Calculated properties

According to r2SCAN, lanthanum carbide (space group C2/c, no. 15) has a free-carrier plasma energy without interband screening of 4.55 eV, a smallest principal value of unscreened ħω_p of 3.52 eV, a lowest plasmon excitation energy of 2.68 eV, a width Δ(ħω) of the transparency band above the plasmon of 0.21 eV, a plasmonic quality factor −ε1/ε2 at 633 nm of 2.0 and a fraction of incident sunlight absorbed by an opaque specimen of 36 %.

According to r2SCAN, RhIr4 (space group R-3m, no. 166) has a free-carrier plasma energy without interband screening of 9.89 eV, a smallest principal value of unscreened ħω_p of 9.46 eV, a plasmonic quality factor −ε1/ε2 at 633 nm of 0.66, a fraction of incident sunlight absorbed by an opaque specimen of 19 %, a T_vis of a 10 nm film of 9 % and a hyperbolic window width of 0.00 eV.

At the r2SCAN level, CaRh2IrGa4 (space group R-3m, no. 166) shows a free-carrier plasma energy without interband screening of 3.90 eV, a smallest principal value of unscreened ħω_p of 1.33 eV, a lowest plasmon excitation energy of 17.15 eV, a fraction of incident sunlight absorbed by an opaque specimen of 46 %, a T_vis of a 10 nm film of 26 % and a hyperbolic window width of 0.00 eV.

At the r2SCAN level, La3RuAu2 (space group Cmmm, no. 65) shows a free-carrier plasma energy without interband screening of 3.78 eV, a smallest principal value of unscreened ħω_p of 3.57 eV, a lowest plasmon excitation energy of 10.97 eV, a plasmonic quality factor −ε1/ε2 at 633 nm of 0.11, a fraction of incident sunlight absorbed by an opaque specimen of 41 % and a T_vis of a 10 nm film of 24 %.

At the r2SCAN level, Hf2Ni3AgAl2 (space group P3m1, no. 156) shows a free-carrier plasma energy without interband screening of 3.42 eV, a smallest principal value of unscreened ħω_p of 1.32 eV, a lowest plasmon excitation energy of 15.27 eV, a fraction of incident sunlight absorbed by an opaque specimen of 49 %, a T_vis of a 10 nm film of 28 % and a hyperbolic window width of 0.08 eV.

According to r2SCAN, TiNb3Sn2B2 (space group P3m1, no. 156) has a free-carrier plasma energy without interband screening of 4.07 eV, a smallest principal value of unscreened ħω_p of 3.19 eV, a lowest plasmon excitation energy of 18.77 eV, a fraction of incident sunlight absorbed by an opaque specimen of 48 %, a T_vis of a 10 nm film of 24 % and a hyperbolic window width of 0.00 eV.

According to r2SCAN, PdCu (space group R-3m, no. 166) has a free-carrier plasma energy without interband screening of 6.68 eV, a smallest principal value of unscreened ħω_p of 6.08 eV, a plasmonic quality factor −ε1/ε2 at 633 nm of 0.62, a fraction of incident sunlight absorbed by an opaque specimen of 31 %, a T_vis of a 10 nm film of 26 % and a hyperbolic window width of 0.00 eV.

At the r2SCAN level, LiPdCd (space group P3m1, no. 156) shows a free-carrier plasma energy without interband screening of 6.36 eV, a smallest principal value of unscreened ħω_p of 6.13 eV, a plasmonic quality factor −ε1/ε2 at 633 nm of 0.48, a fraction of incident sunlight absorbed by an opaque specimen of 34 %, a T_vis of a 10 nm film of 32 % and a hyperbolic window width of 0.00 eV.

According to r2SCAN, LaSc3Ag2 (space group P4/mmm, no. 123) has a free-carrier plasma energy without interband screening of 3.48 eV, a smallest principal value of unscreened ħω_p of 1.88 eV, a lowest plasmon excitation energy of 11.20 eV, a plasmonic quality factor −ε1/ε2 at 633 nm of 0.33, a fraction of incident sunlight absorbed by an opaque specimen of 38 % and a T_vis of a 10 nm film of 30 %.

At the r2SCAN level, BaPt2Zn3 (space group C2/m) shows a free-carrier plasma energy without interband screening of 3.65 eV, a smallest principal value of unscreened ħω_p of 2.17 eV, a lowest plasmon excitation energy of 11.20 eV, a plasmonic quality factor −ε1/ε2 at 633 nm of 0.57, a fraction of incident sunlight absorbed by an opaque specimen of 37 % and a T_vis of a 10 nm film of 33 %.

At the r2SCAN level, HfZrPd (space group I4mm, no. 107) shows a free-carrier plasma energy without interband screening of 4.53 eV, a smallest principal value of unscreened ħω_p of 4.27 eV, a lowest plasmon excitation energy of 12.86 eV, a plasmonic quality factor −ε1/ε2 at 633 nm of 0.09, a fraction of incident sunlight absorbed by an opaque specimen of 40 % and a T_vis of a 10 nm film of 18 %.

According to r2SCAN, Al5Si (space group Cm, no. 8) has a free-carrier plasma energy without interband screening of 11.01 eV, a smallest principal value of unscreened ħω_p of 10.51 eV, a lowest plasmon excitation energy of 16.65 eV, a plasmonic quality factor −ε1/ε2 at 633 nm of 3.1, a fraction of incident sunlight absorbed by an opaque specimen of 7 % and a T_vis of a 10 nm film of 7 %.

At the r2SCAN level, Zr2Co3Ga (space group P63/mmc, no. 194) shows a free-carrier plasma energy without interband screening of 1.97 eV, a smallest principal value of unscreened ħω_p of 1.64 eV, a lowest plasmon excitation energy of 17.68 eV, a fraction of incident sunlight absorbed by an opaque specimen of 38 %, a T_vis of a 10 nm film of 15 % and a hyperbolic window width of 0.00 eV.

At the r2SCAN level, Sr2NiScPO3 (space group P4/nmm, no. 129) shows a free-carrier plasma energy without interband screening of 2.93 eV, a smallest principal value of unscreened ħω_p of 0.01 eV, a lowest plasmon excitation energy of 1.28 eV, an interband transition threshold of 1.41 eV, a width Δ(ħω) of the transparency band above the plasmon of 0.13 eV and a fraction of incident sunlight absorbed by an opaque specimen of 70 %.

According to r2SCAN, Pt2Cu5B (space group Pbam, no. 55) has a free-carrier plasma energy without interband screening of 6.00 eV, a smallest principal value of unscreened ħω_p of 5.41 eV, a plasmonic quality factor −ε1/ε2 at 633 nm of 0.33, a fraction of incident sunlight absorbed by an opaque specimen of 32 %, a T_vis of a 10 nm film of 27 % and a hyperbolic window width of 0.00 eV.

At the r2SCAN level, La2Rh3PdGa4 (space group P-4m2) shows a free-carrier plasma energy without interband screening of 3.96 eV, a smallest principal value of unscreened ħω_p of 2.88 eV, a lowest plasmon excitation energy of 13.08 eV, a fraction of incident sunlight absorbed by an opaque specimen of 38 %, a T_vis of a 10 nm film of 25 % and a hyperbolic window width of 0.00 eV.

According to r2SCAN, Hf3Rh2CuZn3 (space group P-62m, no. 189) has a free-carrier plasma energy without interband screening of 3.39 eV, a smallest principal value of unscreened ħω_p of 2.59 eV, a lowest plasmon excitation energy of 14.46 eV, a fraction of incident sunlight absorbed by an opaque specimen of 40 %, a T_vis of a 10 nm film of 25 % and a hyperbolic window width of 0.00 eV.

According to r2SCAN, Ba2MgAu6Al (space group R-3m, no. 166) has a free-carrier plasma energy without interband screening of 4.11 eV, a smallest principal value of unscreened ħω_p of 2.41 eV, a lowest plasmon excitation energy of 18.95 eV, a plasmonic quality factor −ε1/ε2 at 633 nm of 0.37, a fraction of incident sunlight absorbed by an opaque specimen of 39 % and a T_vis of a 10 nm film of 30 %.

According to r2SCAN, La3Ir2In4 (space group P-6, no. 174) has a free-carrier plasma energy without interband screening of 2.77 eV, a smallest principal value of unscreened ħω_p of 2.23 eV, a lowest plasmon excitation energy of 12.70 eV, a fraction of incident sunlight absorbed by an opaque specimen of 45 %, a T_vis of a 10 nm film of 21 % and a hyperbolic window width of 0.00 eV.

According to r2SCAN, RuRh6Pt5 (space group Immm, no. 71) has a free-carrier plasma energy without interband screening of 6.03 eV, a smallest principal value of unscreened ħω_p of 5.86 eV, a plasmonic quality factor −ε1/ε2 at 633 nm of 1.1, a fraction of incident sunlight absorbed by an opaque specimen of 17 %, a T_vis of a 10 nm film of 12 % and a hyperbolic window width of 0.00 eV.

According to r2SCAN, Zr4Co3In16 (space group P4/mmm, no. 123) has a free-carrier plasma energy without interband screening of 3.02 eV, a smallest principal value of unscreened ħω_p of 2.39 eV, a lowest plasmon excitation energy of 12.89 eV, a fraction of incident sunlight absorbed by an opaque specimen of 43 %, a T_vis of a 10 nm film of 20 % and a hyperbolic window width of 0.00 eV.

According to r2SCAN+rVV10, Tl3In2Br6 (space group C2/m, no. 12) has a free-carrier plasma energy without interband screening of 1.87 eV, a smallest principal value of unscreened ħω_p of 0.09 eV, a lowest plasmon excitation energy of 0.96 eV, an interband transition threshold of 2.91 eV, a width Δ(ħω) of the transparency band above the plasmon of 1.95 eV and a fraction of incident sunlight absorbed by an opaque specimen of 79 %.

According to r2SCAN, La6Au5Ge (space group Immm, no. 71) has a free-carrier plasma energy without interband screening of 3.01 eV, a smallest principal value of unscreened ħω_p of 2.93 eV, a lowest plasmon excitation energy of 12.04 eV, a plasmonic quality factor −ε1/ε2 at 633 nm of 0.56, a fraction of incident sunlight absorbed by an opaque specimen of 39 % and a T_vis of a 10 nm film of 36 %.

According to r2SCAN, ScMgCu4Zn2 (space group P4/mmm, no. 123) has a free-carrier plasma energy without interband screening of 5.96 eV, a lowest plasmon excitation energy of 13.22 eV, a plasmonic quality factor −ε1/ε2 at 633 nm of 0.89, a fraction of incident sunlight absorbed by an opaque specimen of 31 %, a T_vis of a 10 nm film of 35 % and a hyperbolic window width of 0.00 eV.